Simulation summary

According to HSE06, Hg2CdS3 [Cc] has a shortest distance between two atoms of 2.548 Å.

At the r²SCAN level, Ag5Cu3 [C2/m] shows a shortest distance between two atoms of 2.480 Å.

According to HSE06, CrInScF6 [C2] has a shortest distance between two atoms of 1.977 Å.

At the PBEsol level, MnSnAgTe3 [P21/m] shows a shortest distance between two atoms of 2.718 Å.

At the r²SCAN level, Fe2Co2Al7 [C2/m] shows a shortest distance between two atoms of 2.333 Å.

According to r²SCAN, a (010)-oriented surface of WYO4 [C2/c] (5.5 Å thick film) (remark: doubtful: the cell's symmetry or starting geometry may have kept it from a lower structure) has a shortest distance between two atoms of 1.825 Å.

According to HSE06, Bi2Sr2O2S3 [C2/m] has a shortest distance between two atoms of 2.057 Å.

According to PBEsol, CoBa2N2 [C2/m] has a shortest distance between two atoms of 1.801 Å.

According to HSE06, HgNa2F4 [C2/m] has a shortest distance between two atoms of 2.148 Å.

At the HSE06 level, AgScSrTe3 [P21/m] shows a shortest distance between two atoms of 2.789 Å.

At the r²SCAN level, Hf3Co2Si4 [C2/m] shows a shortest distance between two atoms of 2.231 Å.

According to r²SCAN, AlInAu3 [P21/m] has a shortest distance between two atoms of 2.638 Å.

According to r²SCAN, Sn6Au3NiPd2 [C2/m] has a shortest distance between two atoms of 2.615 Å.

According to r²SCAN, RbIrPoO6 [P312] (remark: doubtful) has a shortest distance between two atoms of 1.929 Å.

According to r²SCAN, Sn2Ag2Ba3 [C2/m] has a shortest distance between two atoms of 2.916 Å.

At the PBEsol level, Mo2TiZrC4 [C2/m] shows a shortest distance between two atoms of 2.104 Å.